First-principles data

Calculations on CaPt4Au8 in I4/mmm with r2SCAN (remark: metallic, and in good metals electrons carry most of the heat) yield a ratio of bulk to shear moduli (K/G) of 3.93, a longitudinal speed of sound of 3.18 km s⁻¹, a vt of 1.38 km s⁻¹, an average elastic wave velocity vm of 1.56 km s⁻¹, a θD of 176 K and a minimum lattice thermal conductivity of 0.47 W/mK.
Calculations on C15H15O2RuS in P-1 with r²SCAN+rVV10 yield a me* of 20.00 m_e.
Calculations on Au2GeBi in R3m, no. 160 with r2SCAN yield an absorptive part of the interband relative permittivity at 3 eV of 11 and an absorptive part of the interband relative permittivity at 5 eV of 4.5.
With r²SCAN+rVV10, we obtain for C14H11O4Rb in C2/c, no. 15 a formation energy relative to the convex hull of 145 meV/atom, a cohesive energy (E_coh) of 5.25 eV per atom and a ρ of 1.76 g/cm3.